Computed values

* Al₂Ti₆As (space group P-62m, #189): OFR2 mean density of states in a window of roughly ±0.2 eV centred on EF 0.785 states/eV per atom
* Zn₂RuZr (space group P4/mmm, #123): OFR2 mean density of states in a window of roughly ±0.2 eV centred on EF 0.594 states/eV per atom, mean Fermi velocity ⟨vF⟩ 4.746 10⁵ m/s